Simulation summary

| compound | symmetry | case | method | remark | result |
|---|---|---|---|---|---|
| MoO2Cl2/GaAs(110) adsorption system with a bare substrate | - | coverage 0.74 per nm², intact | r²SCAN+rVV10 | - | Bader net charge on the adsorbed molecule or its fragments -0.52 e; adsorption-induced vacuum level shift 0.39 eV |
| bond scission of adsorbed CH2OH that gives CHOH* and H* on molybdenum (111) | - | - | harmonic transition-state theory on RPBE//rev-vdW-DF2 | - | log₁₀ of the forward rate constant k_f (s⁻¹) at 200 °C 7.3; log₁₀ of the forward rate constant k_f (s⁻¹) at 300 °C 8.3; log₁₀ of the forward rate constant k_f (s⁻¹) at 400 °C 9.0; log10 of the reverse rate constant in s⁻¹ at 300 °C, per site at unit coverages 7.0 |
| diamond cubic Si | - | B_{Si}-Pt_{Si} pair, charge 0, spin 1/2, about C3v symmetry, nucleus: Si with 1 B at 2.07 Å and 3 Si at 2.38 to 2.40 Å, 2.07 Å from the atom with the most spin, mean of 3 alike | DD-PBE0 on HSE06 geometries | rough, as it's sensitive to the k-mesh; the isotropic part lacks core polarization | ²⁹Si a_iso 10.6 MHz; silicon-29 dipolar hyperfine coupling constant (A∥ − A_iso)/2 0.46 MHz |
| 4H-SiC | - | P_{Si}-N_{i} pair, 4H polytype, charge +1, spin 1/2, on the quasi-cubic site of Si, about C1 symmetry, nucleus: N with 1 C at 1.36 Å and 2 Si at 1.70 to 1.72 Å, part of the defect, 1.36 Å from the atom with the most spin | HSE06 | - | ¹⁴N isotropic hyperfine coupling constant -2.33 MHz; ¹⁴N anisotropic hyperfine constant b (A∥ = a + 2b) 4.86 MHz; ¹⁴N quadrupole coupling constant e²qQ/h -3.54 MHz; EFG asymmetry parameter η 0.30; atomic spin population (Voronoi partitioning) 0.075 electrons; atomic p spin population ρ_p (PAW sphere) 0.044 electrons |
| the reaction Al(acac)(CH3)2* → Al(CH3)2* + acac* on Al/Ir-terminated IrAl(110) | - | acac: acetylacetonate | RPBE//rev-vdW-DF2 | a bond is so stretched that an adsorbate may be little more than its pieces; the saddle has no imaginary mode on a rigid slab; the barrier may be far too high, as the path may not begin at the reactant's lowest pose; DFT didn't follow the whole path; the reactant is unbound in this method, so this means little | E_a from the adsorbed reactant 1.20 eV |
| first intermediate in the aqueous cleavage of the Si-N bond of Si(NHSiH3)2(NH2)-NH2 (a cluster model of silicon nitride) by HF with H3O⁺ | - | 3 further explicit waters, etchant at 1 mol/L, its parts already together, associative path; at this point: adduct | B3LYP-D4/C-PCM | - | Si(central)–N(leaving) bond length 1.996 Å; Si-F bond length (entering group) 1.748 Å; angle between the newly bound group and the leaving group at the reaction center 178 deg |
| anatase-phase TiO2 with 2 Al substituted for Ti and 1 O atom removed in a cell of 8 formula units | - | lowest arrangement found, (001) film at 0% biaxial strain, space group P-1, the ideal anatase cell's axes a ≤ b | PBEsol on r²SCAN+rVV10 geometries | this method missed its lab check; the anatase cell is partly reconstructed | ion-clamped dielectric constant in the a direction 5.53; high-frequency relative permittivity ε_∞ in the b direction 5.55; optical dielectric constant along the c axis 5.57 |
| third intermediate in the aqueous cleavage of the Si-N bond of Si(NH2)2F-NHSiH3 (a cluster model of silicon nitride) by HF | - | 4 further explicit waters, etchant at 1 mol/L, associative path; at this point: adduct | ωB97M-V/SMD//B3LYP-D4 | - | WBI(Si–N_leaving) 0.65; IAO partial charge of the central Si 1.84 e; q_IAO(leaving N) -1.20 e; Wiberg index of the Si–O bond just formed 0.55 |
| bare Ru(0001) slab | - | O atom (bonded to C and Si, and to Ru of the surface) of intact adsorbed SiMe3(OEt), coverage 0.99 per nm² | PBEsol ΔSCF on r²SCAN+rVV10 geometries | not checked against measurements; at best metastable, as a reacted form is lower | core-level O 1s binding-energy shift (relative to O bonded to C and Si in gaseous SiMe3(OEt), after adding the adsorbate-free surface's work function) 0.14 eV |
| amorphous indium gallium oxide with an atomic In:Ga ratio of 1:1 | - | O atom (neighbours Ga at 1.84 Å (which has 4 O), In at 2.08 Å (6 O), In at 2.10 Å (5 O); 2.47 Å from the defect) at an O vacancy (charge 0; the missing O was bonded to 3 In and 1 Ga; nearest metals Ga at 1.7 Å, In at 2.0 Å, In at 2.5 Å, In at 2.7 Å and In at 3.2 Å), 1 eV broadening, energy scale calibrated to ZnO's measured peak | LAK with a full core hole on r²SCAN geometries | such values missed their lab check; a learned potential made the glass; it may ionize in a larger cell | oxygen K-edge photoabsorption onset (defined by σ reaching 0.25 Mb) 531.71 eV; intensity-weighted mean energy of the O K-edge absorption (528–548 eV) 538.41 eV; 1st peak energy in O K-XANES (of 4 peaks) 533.1 eV; energy position of oxygen K-edge XANES peak 2 of 4 534.9 eV; energy of the 3rd of 4 absorption maxima at the oxygen K edge 537.8 eV; oxygen K-edge absorption peak energy (4th of 4 peaks) 542.9 eV |
| F-doped β-Ga2O3 (C2/m, 2.78% of O sites substituted, 1.6×10²¹ cm⁻³) | - | periodic array of neutral dopants, site beside 3 Ga (1 of them tetrahedral), at the undoped r2SCAN lattice, site symmetry m, no spin-orbit coupling | LAK on r²SCAN geometries | not checked against measurements; another form is close in energy, and other methods may prefer it | ε_F − ε_c 1.324 eV |
| NH adlayer on Al-terminated NiAl(100) | - | 1.0 nm² cell | RPBE//rev-vdW-DF2 | not checked against measurements; the surface itself rearranges | adlayer formation energy per adsorbate at 6.0/nm², with gaseous NH3 and H2 as reference states -0.87 eV; adlayer formation energy per adsorbate at 8.0/nm², with gaseous NH3 and H2 as reference states -0.77 eV; adlayer formation energy per adsorbate at 12.1/nm², with gaseous NH3 and H2 as reference states -0.63 eV |
| HF2⁻-induced splitting of the Si–N bond of the water-solvated silicon nitride cluster Si(NHSiH3)(NH2)2-NH2 | - | 3 further explicit waters, etchant at 1 mol/L, associative path | ωB97M-V/SMD//B3LYP-D4 | this method missed its lab check; ωB97M-V's Si-N barriers are far below those from measured etch rates | Gibbs energy of activation at 25 °C taken as the largest increase from the reactants or any preceding minimum 27.4 kJ/mol; log10 k (Eyring, per bond, k in s⁻¹, 25 °C, 1 M etchant) 8.0; Eyring log(k_2/M⁻¹ s⁻¹) per bond at 25 °C and infinite dilution 8.0 |
| α-Al2O3 | - | Al_{i} defect, charge -1, atom: O with 4 Al at 1.82 to 2.33 Å, 3.3 Å from the defect | PBEsol ΔSCF on r²SCAN geometries | such values missed their lab check | binding-energy shift of the O 1s photoemission peak from its position in the defect-free material -1.01 eV |
| a 6-atom In cluster on bare tetragonal W2N(001), of the β-Mo2N type | - | unreacted with the surface | RPBE | the same calculation in r2SCAN+rVV10 missed its lab check; a larger cell may hold a lower, longer shape; the surface is metastable, as it has a lower form | energy of the heaped or upright form less the flat-lying form 0.29 eV |
| amorphous indium zinc oxide with an atomic In:Zn ratio of 5:1 | - | O atom (bonded to 4 In; 2.73 Å from the defect) at interstitial H (charge -1; as H on metal; nearest metals In at 1.9 Å, In at 2.3 Å, Zn at 2.6 Å, Zn at 2.9 Å and In at 3.2 Å) | r2SCAN | such values missed their lab check; a learned potential made the glass; usually not the lowest form at this charge | oxygen-17 quadrupolar coupling C_Q -1.89 MHz; EFG asymmetry parameter η 0.60 |
| TiC | Fm-3m | Cu diffusion via vacancies, on Ti's site, paired with a vacancy of Ti | PBEsol on r²SCAN geometries | the same calculation in r2SCAN missed its lab check; a lower path may be missing | activation energy of diffusion at a fixed vacancy concentration 1.99 eV |
| amorphous Si46N32C26H28 (SiCN:H, [H] = 21 at.%) | - | reaction Si-N + HF → Si-F + H-N of one molecule with one Si-N bond, at one 1.73 Å bond picked as typical, with the attacked Si bonded to 2 N and 2 C, and the leaving N to 3 Si at angles of 121° and 122° to the bond | r²SCAN+rVV10 | the glass is a bond-switching model; this glass's gap and easiest reactions may be those of defects; the highest of 2 saddles; rough, as the saddle's unstable mode wasn't resolved; the attacked bond doesn't fully break | transition-state ΔZPE with respect to the free molecule and the bare glass 0.09 eV |
| In-Ga-Zn oxide (amorphous, 1:3:2 metal atomic ratio) | - | 9 non-hydroxyl O atoms (those within 4 Å of the defect) at interstitial H (charge +1; as a hydroxyl; nearest metals Zn at 2.4 Å, Ga at 2.4 Å, In at 2.7 Å, Zn at 3.1 Å and In at 3.1 Å) | r2SCAN | not checked against measurements; a learned potential made the glass; without the cell's charged background, about 0.2 eV higher per unit of positive charge | initial-state ⟨E_B(defect) − E_B(no defect)⟩ for the O 1s level of the same atoms 0.22 eV |
| O2 on S's site in free-standing monolayer 1T-PtS2 | - | - | HSE06 | such sites, shapes and spins missed their lab check | μ_spin, net, at charge +1 1 μB; μ_spin, net, at charge 0 0.0 μB; μ_spin, net, at charge -1 1 μB |
| PtSi | Pnma | N substituting for Pt in an off-center position | PBEsol | not checked against measurements; the crystal distorts easily, so it may depend on the cell | ΔE_f relative to the most stable N site (Pt-rich limit set by E_f = 0 for a native defect) 0.00 eV; ΔE_f relative to the most stable N site (Si-rich limit set by E_f = 0 for a native defect) 0.00 eV; defect formation energy relative to the lowest-energy N site, with chemical potentials halfway between their extremes 0.00 eV |
| bond scission of adsorbed SiBrN(CH3)2 that gives N(CH3)2* and SiBr* on Si-terminated MoSi2(112) with the tetragonal crystal structure | - | - | optB88-vdW//rev-vdW-DF2 | the same calculation in rev-vdW-DF2 missed its lab check | E_a from the adsorbed reactant 0.14 eV |
| La-doped wurtzite Al0.75Sc0.25N with La on 16.7% of cation sites | - | stress-free, one quasi-random Al28Sc12La8N48 cell | LDA | the same calculation in r2SCAN+rVV10 missed its lab check | in-plane optical dielectric constant (perpendicular to c) 6.24; ε_∞ parallel to c 6.36 |
| 2H-WSe2 | P63/mmc | Pb_{W} defect | r²SCAN+rVV10 | - | minimum Pb–Se interatomic distance in charge state +1 2.70 Å; Pb displacement from the ideal lattice site, charge state +1 0.11 Å; minimum Pb–Se interatomic distance in charge state -1 2.68 Å; Pb displacement from the ideal lattice site, charge state -1 0.18 Å; minimum Pb–Se interatomic distance in charge state -2 2.70 Å; Pb displacement from the ideal lattice site, charge state -2 0.23 Å |